First-principles data

## Ti3AsSe3 [P63/m], (0001) surface, 8.8 Å film
rMS-RPBEl results
density of states within about 0.2 eV of the Fermi level: 1.031 states/eV per atom

## cubic TiRuRhZn [F-43m], (110) face, 10.6 Å thick
GGA-PBEsol results
density of states within about 0.2 eV of the Fermi level: 0.568 states/eV per atom

## delafossite YCuO2 [R-3m], Ti incorporated on the Y sublattice, 1 out of 7
HSE results
remark: doubtful
calculated widest gap near the Fermi level: 2.376 eV
measured: undoped YCuO2 (phase not stated): optical gap = 3.5 eV

## rhombohedral Sc4PdNi2Zn [R-3m]
GGA-PBEsol results
lowest optical phonon at the zone centre (negative if imaginary): 78.57 cm⁻¹

## monoclinic CaBi2O4 [C2/m], (001) face, 18.3 Å thick
vdW-DF3-opt2 results
calculated band gap: 1.9 eV

## rhombohedral Pt3Pd5 [R-3m], neutral missing Pt atom, periodic cell with 32 atoms
r2SCAN+SOC results
density of states within about 0.4 eV of the Fermi level: 1.473 states/eV per atom

## cubic Zr3TiNi4Ge4 [P-43m]
GGA-PBEsol results
bulk modulus: 153 GPa

## rhombohedral FeCo4Ni3 [R3m]
MACE-MPA-0 (machine-learned potential) results
elastic constant C44: 74.59 GPa
Poisson's ratio (Hill average): 0.299
longitudinal speed of sound in a polycrystal: 5.933 km/s
transverse speed of sound in a polycrystal: 3.177 km/s
elastic Debye temperature: 473.3 K